DFT results

Calculations on the (100) surface of AgCuIn₂S₄ (I4̄2m) (5.6 Å thick film) with vdW-DF3-opt2 yield an EA of 4.8 eV.